{"compound": "regular Si–O bond near the m-HfO₂(001)/a-SiO₂ interface", "system": "0.6 Å into the amorphous SiO2 from interface 1, total charge 0, reaction: Si-O + a free H atom → Si• + H-O", "method": "HISS", "remark": "one path at one site in one model; the bonds that change differ from those named; not checked against measurements", "reaction energy (final less initial state) [eV]": 0.22}
{"compound": "dangling bond on a Ge atom back-bonded to two Ge and one Si, near the interface between SiO₂ and unstrained Si₀.₂₅Ge₀.₇₅(001)", "system": "0.5 Å into the Si0.25Ge0.75 from interface 2, total charge 0, reaction: Ge• + HF → Ge-F + H", "method": "LC-ωPBE", "remark": "one path at one site in one model; not checked against measurements", "reaction energy (final less initial state) [eV]": 1.31}